{"formula": "(0 1 0)-oriented ZrTaC2 surface", "sg": "C2/m, #12", "case": "8.0 Å film", "xc": "BLYP", "remark": "doubtful: it includes the strain energy of another functional's geometry", "surface energy σ [J/m^2]": 2.78}
{"formula": "CuAl4", "sg": "I4/mmm", "case": "(110) surface, 4.0 Å film", "xc": "EAM (force field)", "surface energy σ [J/m^2]": 1.15}
{"formula": "(1 0 0)-oriented Ca2MoO5 surface", "sg": "C2, #5", "case": "12.9 Å film", "xc": "PET-OMAD-S (machine-learned potential)", "surface energy σ [J/m^2]": 1.00}
{"formula": "(11-20)-oriented Ca3Mg4Y2 surface", "sg": "P-3m1, #164", "case": "11.0 Å film", "xc": "HSE06 hybrid DFT", "remark": "doubtful: it includes the strain energy of another functional's geometry", "surface energy σ [J/m^2]": 0.73}
{"formula": "(11-20)-oriented MgYCuP2 surface", "sg": "P3m1, #156", "case": "12.0 Å film", "xc": "r²SCAN+D3(BJ)", "surface energy σ [J/m^2]": 1.38}
{"formula": "(10-10)-oriented Ca6AuSb2 surface", "sg": "P-62m, #189", "case": "21.3 Å film", "xc": "r²SCAN+SOC", "remark": "doubtful: it includes the strain energy of another functional's geometry", "surface energy σ [J/m^2]": 0.58}
{"formula": "(1 1 0)-oriented TaPt surface", "sg": "P4/nmm, #129", "case": "9.4 Å film", "xc": "MACE-MPA-0 (machine-learned potential)", "surface energy σ [J/m^2]": 1.80}
{"formula": "(10-11)-oriented Ti7Cr6 surface", "sg": "R-3m, #166", "case": "4.1 Å film", "xc": "r2SCAN meta-GGA", "surface energy σ [J/m^2]": 2.59}